{"compound": "Pd₉InSn₂", "space_group": "P3̄m1", "method": "revTPSS", "remark": "doubtful: it includes the strain energy of another functional's geometry", "enthalpy of mixing ΔH_mix from the Pm3̄m end members Pd₃Sn and Pd₃In [meV/atom]": 0.387}